Crystal & Case & Method & Remark & Result \\
\hline
a-InGaZnO (In:Ga:Zn = 3:2:1) & O atom (neighbours Ga at 1.86 Å (which has 5 O), Zn at 2.01 Å (5 O), In at 2.13 Å (6 O)), defect-free, quenched sample 2, 1 eV broadening, energy scale calibrated to ZnO's measured peak & r²SCAN with half a core hole & not checked against measurements; a learned potential made the glass & O K-edge XANES peak height (absolute cross section, peak 1 of 2) 0.89 Mb; O K-edge XAS peak cross-section (peak 2 of 2) 1.23 Mb \\
amorphous indium-gallium oxide (2:1 In:Ga) & O atom (neighbours Ga at 1.88 Å (which has 5 O), Ga at 1.98 Å (6 O), In at 2.18 Å (5 O), In at 2.50 Å (4 O); 2.75 Å from the defect) at an O vacancy (charge 0; the missing O was bonded to 4 In; nearest metals In at 1.6 Å, In at 2.2 Å, In at 2.2 Å, In at 2.6 Å and In at 3.6 Å), 1 eV broadening, energy scale calibrated to ZnO's measured peak & r²SCAN with half a core hole & not checked against measurements; a learned potential made the glass & O K-edge XANES peak height (absolute cross section, peak 1 of 2) 1.05 Mb; O K-edge XAS peak cross-section (peak 2 of 2) 0.97 Mb \\
a-InGaZnO (In:Ga:Zn = 3:1:1) & O atom (neighbours Zn at 2.05 Å (which has 4 O), Zn at 2.08 Å (4 O), In at 2.10 Å (5 O), In at 2.16 Å (4 O); 2.46 Å from the defect) at an O vacancy (charge +2; the missing O was bonded to 3 In and 1 Zn; nearest metals In at 2.5 Å, In at 2.6 Å, Zn at 2.7 Å, In at 2.9 Å and In at 3.4 Å), 1 eV broadening, energy scale calibrated to ZnO's measured peak & LAK with a full core hole on r²SCAN geometries & not checked against measurements; a learned potential made the glass & O K-edge XANES peak height (absolute cross section, peak 1 of 3) 1.15 Mb; O K-edge XAS peak cross-section (peak 2 of 3) 0.75 Mb; absolute height of the 3rd of 3 oxygen K-edge absorption peaks 0.56 Mb \\
amorphous In-Ga-Zn oxide (In:Ga:Zn = 2:3:1) & O atom (neighbours Ga at 1.82 Å (which has 4 O), Ga at 1.83 Å (4 O), In at 2.32 Å (6 O)), defect-free, quenched sample 5, 1 eV broadening, energy scale calibrated to ZnO's measured peak & LAK with a full core hole on r²SCAN geometries & not checked against measurements; a learned potential made the glass & O K-edge XANES peak height (absolute cross section, peak 1 of 3) 1.09 Mb; O K-edge XAS peak cross-section (peak 2 of 3) 0.96 Mb; absolute height of the 3rd of 3 oxygen K-edge absorption peaks 0.89 Mb \\
a-InGaZnO (In:Ga:Zn = 1:3:6) & O atom (neighbours Ga at 1.87 Å (which has 4 O), Ga at 1.94 Å (4 O), Zn at 2.02 Å (4 O), In at 2.28 Å (6 O)), defect-free, quenched sample 6, 1 eV broadening, energy scale calibrated to ZnO's measured peak & r²SCAN with half a core hole & not checked against measurements; a learned potential made the glass & O K-edge XANES peak height (absolute cross section, peak 1 of 2) 0.96 Mb; O K-edge XAS peak cross-section (peak 2 of 2) 1.31 Mb \\
reduced-density amorphous InGaZnO$_4$ (ρ = 5.53 g cm⁻³) & O atom (neighbours Ga at 1.83 Å (which has 4 O), Zn at 1.98 Å (4 O), In at 2.16 Å (5 O), Zn at 2.49 Å (5 O)), defect-free, quenched sample 6, 1 eV broadening, energy scale calibrated to ZnO's measured peak & r²SCAN with a full core hole & not checked against measurements; a learned potential made the glass & O K-edge XANES peak height (absolute cross section, peak 1 of 2) 1.23 Mb; O K-edge XAS peak cross-section (peak 2 of 2) 0.78 Mb \\
amorphous indium-gallium oxide (1:2 In:Ga) & O atom (neighbours In at 2.06 Å (which has 5 O), Ga at 2.06 Å (5 O), Ga at 2.07 Å (5 O), In at 2.23 Å (6 O)), defect-free, quenched sample 5, 1 eV broadening, energy scale calibrated to ZnO's measured peak & r²SCAN with half a core hole & not checked against measurements; a learned potential made the glass & O K-edge XANES peak height (absolute cross section, peak 1 of 2) 1.28 Mb; O K-edge XAS peak cross-section (peak 2 of 2) 0.87 Mb \\
amorphous indium-zinc oxide (1:3 In:Zn) & O atom (of a hydroxyl; neighbours Zn at 2.06 Å (which has 4 O), Zn at 2.07 Å (4 O), In at 2.18 Å (6 O); H at 0.979 Å; 0.98 Å from the defect) at interstitial H (charge +1; as a hydroxyl; nearest metals Zn at 2.3 Å, Zn at 2.5 Å, Zn at 2.5 Å, Zn at 2.5 Å and In at 2.6 Å), 1 eV broadening, energy scale calibrated to ZnO's measured peak & r²SCAN with half a core hole & not checked against measurements; a learned potential made the glass & height of the only peak in the O K-edge absorption cross-section 1.49 Mb \\
amorphous gallium-zinc oxide (1:1 Ga:Zn) & O atom (neighbours Ga at 1.83 Å (which has 4 O), Zn at 1.88 Å (3 O), Zn at 1.95 Å (4 O)), defect-free, quenched sample 3, 1 eV broadening, energy scale calibrated to ZnO's measured peak & r²SCAN with a full core hole & not checked against measurements; a learned potential made the glass & O K-edge XANES peak height (absolute cross section, peak 1 of 3) 0.91 Mb; O K-edge XAS peak cross-section (peak 2 of 3) 0.96 Mb; absolute height of the 3rd of 3 oxygen K-edge absorption peaks 0.45 Mb \\
amorphous indium-zinc oxide (1:2 In:Zn) & O atom (neighbours Zn at 1.92 Å (which has 4 O), In at 2.03 Å (5 O), In at 2.08 Å (6 O)), defect-free, quenched sample 2, 1 eV broadening, energy scale calibrated to ZnO's measured peak & LAK with a full core hole on r²SCAN geometries & not checked against measurements; a learned potential made the glass & O K-edge XANES peak height (absolute cross section, peak 1 of 2) 0.79 Mb; O K-edge XAS peak cross-section (peak 2 of 2) 0.76 Mb \\
amorphous gallium-zinc oxide (1:5 Ga:Zn) & O atom (neighbours Ga at 1.83 Å (which has 4 O), Zn at 1.92 Å (4 O), Zn at 2.03 Å (4 O), Zn at 2.14 Å (3 O); 2.46 Å from the defect) at an O vacancy (charge 0; the missing O was bonded to 1 Ga and 2 Zn; nearest metals Zn at 1.6 Å, Zn at 1.6 Å, Ga at 2.4 Å, Zn at 2.7 Å and Zn at 2.8 Å), 1 eV broadening, energy scale calibrated to ZnO's measured peak & r²SCAN with half a core hole & not checked against measurements; a learned potential made the glass & height of the only peak in the O K-edge absorption cross-section 1.54 Mb \\
amorphous In-Ga-Zn oxide (In:Ga:Zn = 1:1:2) & O atom (neighbours Zn at 1.97 Å (which has 4 O), Zn at 1.97 Å (4 O), Ga at 2.00 Å (5 O), Zn at 2.08 Å (4 O); 2.56 Å from the defect) at an O vacancy (charge +2; the missing O was bonded to 4 Zn; nearest metals Zn at 1.9 Å, Zn at 2.2 Å, Zn at 2.4 Å, Zn at 2.7 Å and Zn at 2.9 Å), 1 eV broadening, energy scale calibrated to ZnO's measured peak & LAK with a full core hole on r²SCAN geometries & not checked against measurements; a learned potential made the glass & height of the only peak in the O K-edge absorption cross-section 0.86 Mb \\
amorphous indium-gallium oxide (1:5 In:Ga) & O atom (neighbours Ga at 1.84 Å (which has 5 O), Ga at 1.87 Å (4 O), Ga at 1.97 Å (6 O)), defect-free, quenched sample 8, 1 eV broadening, energy scale calibrated to ZnO's measured peak & r²SCAN with half a core hole & not checked against measurements; a learned potential made the glass & O K-edge XANES peak height (absolute cross section, peak 1 of 3) 1.57 Mb; O K-edge XAS peak cross-section (peak 2 of 3) 1.28 Mb; absolute height of the 3rd of 3 oxygen K-edge absorption peaks 0.49 Mb \\
amorphous indium-gallium oxide (3:1 In:Ga) & O atom (neighbours In at 2.03 Å (which has 4 O), In at 2.11 Å (5 O), In at 2.13 Å (6 O); 3.08 Å from the defect) at an O vacancy (charge +2; the missing O was bonded to 2 In and 1 Ga; nearest metals Ga at 2.0 Å, In at 2.5 Å, In at 3.0 Å, In at 3.2 Å and Ga at 3.4 Å), 1 eV broadening, energy scale calibrated to ZnO's measured peak & r²SCAN with half a core hole & not checked against measurements; a learned potential made the glass; includes a lasting rearrangement of the glass & O K-edge XANES peak height (absolute cross section, peak 1 of 4) 0.79 Mb; O K-edge XAS peak cross-section (peak 2 of 4) 0.96 Mb; absolute height of the 3rd of 4 oxygen K-edge absorption peaks 0.92 Mb; O K-edge XAS peak cross-section (peak 4 of 4) 0.44 Mb \\
amorphous gallium-zinc oxide (2:1 Ga:Zn) & O atom (neighbours Ga at 1.82 Å (which has 5 O), Zn at 1.90 Å (4 O), Zn at 1.94 Å (4 O)), defect-free, quenched sample 3, 1 eV broadening, energy scale calibrated to ZnO's measured peak & LAK with a full core hole on r²SCAN geometries & not checked against measurements; a learned potential made the glass & O K-edge XANES peak height (absolute cross section, peak 1 of 3) 0.86 Mb; O K-edge XAS peak cross-section (peak 2 of 3) 1.04 Mb; absolute height of the 3rd of 3 oxygen K-edge absorption peaks 0.54 Mb \\
amorphous gallium-zinc oxide (1:2 Ga:Zn) & O atom (of a hydroxyl; neighbours Zn at 1.96 Å (which has 4 O), Zn at 2.02 Å (4 O), Zn at 2.27 Å (4 O); H at 0.990 Å; 0.99 Å from the defect) at interstitial H (charge +1; as a hydroxyl; nearest metals Zn at 2.3 Å, Zn at 2.5 Å, Ga at 2.6 Å, Zn at 2.8 Å and Ga at 2.9 Å), 1 eV broadening, energy scale calibrated to ZnO's measured peak & LAK with a full core hole on r²SCAN geometries & not checked against measurements; a learned potential made the glass; includes a lasting rearrangement of the glass & O K-edge XANES peak height (absolute cross section, peak 1 of 2) 0.95 Mb; O K-edge XAS peak cross-section (peak 2 of 2) 1.52 Mb \\
a-InGaZnO (In:Ga:Zn = 2:1:3) & O atom (neighbours Ga at 1.90 Å (which has 5 O), Zn at 1.91 Å (5 O), Zn at 1.92 Å (4 O)), defect-free, quenched sample 2, 1 eV broadening, energy scale calibrated to ZnO's measured peak & LAK with a full core hole on r²SCAN geometries & not checked against measurements; a learned potential made the glass & O K-edge XANES peak height (absolute cross section, peak 1 of 2) 0.88 Mb; O K-edge XAS peak cross-section (peak 2 of 2) 0.83 Mb \\
amorphous indium-zinc oxide (5:1 In:Zn) & O atom (neighbours Zn at 2.09 Å (which has 4 O), In at 2.11 Å (5 O), Zn at 2.15 Å (5 O), In at 2.17 Å (6 O)), defect-free, quenched sample 3, 1 eV broadening, energy scale calibrated to ZnO's measured peak & r²SCAN with a full core hole & not checked against measurements; a learned potential made the glass & O K-edge XANES peak height (absolute cross section, peak 1 of 2) 0.93 Mb; O K-edge XAS peak cross-section (peak 2 of 2) 0.98 Mb \\
amorphous In-Ga oxide (In:Ga = 1:1) & O atom (neighbours Ga at 1.82 Å (which has 4 O), Ga at 1.84 Å (4 O), In at 2.24 Å (6 O); 1.98 Å from the defect) at an O vacancy (charge +2; the missing O was bonded to 1 In and 2 Ga; nearest metals Ga at 2.2 Å, Ga at 2.3 Å, In at 2.5 Å, Ga at 2.8 Å and Ga at 3.6 Å), 1 eV broadening, energy scale calibrated to ZnO's measured peak & LAK with a full core hole on r²SCAN geometries & not checked against measurements; a learned potential made the glass & O K-edge XANES peak height (absolute cross section, peak 1 of 2) 1.44 Mb; O K-edge XAS peak cross-section (peak 2 of 2) 0.63 Mb \\
amorphous In-Ga-Zn oxide (In:Ga:Zn = 1:4:1) & O atom (neighbours Ga at 1.85 Å (which has 4 O), Ga at 1.86 Å (4 O), Ga at 1.97 Å (5 O)), defect-free, quenched sample 2, 1 eV broadening, energy scale calibrated to ZnO's measured peak & r²SCAN with half a core hole & not checked against measurements; a learned potential made the glass & O K-edge XANES peak height (absolute cross section, peak 1 of 3) 1.38 Mb; O K-edge XAS peak cross-section (peak 2 of 3) 0.89 Mb; absolute height of the 3rd of 3 oxygen K-edge absorption peaks 0.96 Mb \\
a-InGaZnO (In:Ga:Zn = 2:1:2) & O atom (neighbours Zn at 1.92 Å (which has 4 O), Zn at 1.95 Å (4 O), Zn at 1.96 Å (4 O), In at 2.13 Å (5 O)), defect-free, quenched sample 5, 1 eV broadening, energy scale calibrated to ZnO's measured peak & LAK with a full core hole on r²SCAN geometries & not checked against measurements; a learned potential made the glass & O K-edge XANES peak height (absolute cross section, peak 1 of 4) 0.95 Mb; O K-edge XAS peak cross-section (peak 2 of 4) 0.75 Mb; absolute height of the 3rd of 4 oxygen K-edge absorption peaks 0.73 Mb; O K-edge XAS peak cross-section (peak 4 of 4) 0.53 Mb \\
a-InGaZnO (In:Ga:Zn = 4:1:1) & O atom (of a hydroxyl; neighbours Ga at 1.93 Å (which has 5 O), In at 2.25 Å (6 O); H at 0.971 Å; 0.97 Å from the defect) at interstitial H (charge +1; as a hydroxyl; nearest metals Ga at 2.3 Å, Ga at 2.6 Å, In at 2.7 Å, Zn at 3.2 Å and In at 3.2 Å), 1 eV broadening, energy scale calibrated to ZnO's measured peak & r²SCAN with a full core hole & not checked against measurements; a learned potential made the glass & O K-edge XANES peak height (absolute cross section, peak 1 of 3) 1.78 Mb; O K-edge XAS peak cross-section (peak 2 of 3) 0.73 Mb; absolute height of the 3rd of 3 oxygen K-edge absorption peaks 0.55 Mb \\
amorphous In-Ga-Zn oxide (In:Ga:Zn = 1:2:1) & O atom (neighbours Ga at 1.84 Å (which has 4 O), Ga at 1.88 Å (5 O), In at 2.18 Å (5 O)), defect-free, quenched sample 5, 1 eV broadening, energy scale calibrated to ZnO's measured peak & r²SCAN with half a core hole & not checked against measurements; a learned potential made the glass & O K-edge XANES peak height (absolute cross section, peak 1 of 3) 0.92 Mb; O K-edge XAS peak cross-section (peak 2 of 3) 1.15 Mb; absolute height of the 3rd of 3 oxygen K-edge absorption peaks 0.50 Mb \\
a-InGaZnO (In:Ga:Zn = 5:1:3) & O atom (neighbours Ga at 1.88 Å (which has 4 O), Zn at 2.06 Å (4 O), Zn at 2.12 Å (5 O), In at 2.25 Å (6 O)), defect-free, quenched sample 6, 1 eV broadening, energy scale calibrated to ZnO's measured peak & r²SCAN with a full core hole & not checked against measurements; a learned potential made the glass & O K-edge XANES peak height (absolute cross section, peak 1 of 2) 1.17 Mb; O K-edge XAS peak cross-section (peak 2 of 2) 0.88 Mb \\